Computed values

In experiments on Sr(N3)2 (Fddd), the density is 2.73 g/cm³. tetragonal Sr(N$_{3}$)$_{2}$ (space group I4/mcm) was studied in r2SCAN meta-GGA, where its density equals 2.69 g/cm³, its energy above competing phases equals 96 meV/atom and its cohesive energy equals 4.54 eV/atom. Tl3Mg2F7 (space group Cmmm) was studied in r2SCAN meta-GGA, where its density equals 7.16 g/cm³, its energy above competing phases equals 8 meV/atom and its cohesive energy equals 4.19 eV/atom. Within r2SCAN+rVV10, rhombohedral NaEuS$_{2}$ (space group R-3m) is found to have a density of 4.25 g/cm³, an energy above competing phases of 37 meV/atom, a cohesive energy of 4.24 eV/atom and a states at Fermi level of 0.62 per eV per atom. CdMn2O3 (space group Immm) was studied in r2SCAN+U, where its density equals 6.39 g/cm³ and its energy above competing phases equals 24 meV/atom. Within GGA-PBEsol, CsNa2Au3S3 (space group Pmma) is found to have a density of 6.07 g/cm³. Within optB88-vdW, monoclinic SrCaBr$_{4}$ (space group P2/c) is found to have a density of 3.57 g/cm³. cubic NaGeCl$_{3}$ (space group P2$_{1}$3) was studied in r2SCAN+rVV10, where its density equals 2.57 g/cm³, its energy above competing phases equals 27 meV/atom and its cohesive energy equals 3.24 eV/atom. orthorhombic Cs$_{2}$CuVSe$_{4}$ (space group Fddd) was studied in r2SCAN meta-GGA, where its density equals 4.42 g/cm³, its energy above competing phases equals -10 meV/atom and its cohesive energy equals 3.61 eV/atom. Within r2SCAN+U, monoclinic KMn$_{3}$O$_{6}$ (space group P2$_{1}$/c) is found to have a density of 3.55 g/cm³ and an energy above competing phases of 18 meV/atom. Within r2SCAN+rVV10, orthorhombic BaZnSiS$_{4}$ (space group Ama2) is found to have a density of 3.46 g/cm³, an energy above competing phases of 10 meV/atom and a cohesive energy of 4.40 eV/atom. Within r2SCAN+U, rhombohedral LiLa$_{2}$MnO$_{6}$ (space group R-3) is found to have a density of 6.33 g/cm³, an energy above competing phases of 52 meV/atom and a states at Fermi level of 0.51 per eV per atom. Within GGA-PBE, monoclinic YScAl$_{2}$O$_{6}$ (space group C2/c) (nonmagnetic calculation) is found to have a density of 3.93 g/cm³ and a cohesive energy of 6.68 eV/atom. ZnMnN2 (space group I-42d) was studied in r2SCAN meta-GGA, where its density equals 5.48 g/cm³, its energy above competing phases equals 82 meV/atom, its cohesive energy equals 3.79 eV/atom and its states at Fermi level equals 0.35 per eV per atom. Within r2SCAN meta-GGA, calcite-type AlBO$_{3}$ is found to have a density of 3.61 g/cm³, an energy above competing phases of 2 meV/atom and a cohesive energy of 6.60 eV/atom. Within r2SCAN meta-GGA, trigonal NaCuF$_{4}$ (space group P-3) is found to have a density of 3.75 g/cm³, an energy above competing phases of 36 meV/atom and a cohesive energy of 3.52 eV/atom. Within r2SCAN meta-GGA, cubic ScPtSn (space group F-43m) is found to have a density of 9.18 g/cm³, an energy above competing phases of -125 meV/atom, a cohesive energy of 5.43 eV/atom and a states at Fermi level of 0.87 per eV per atom.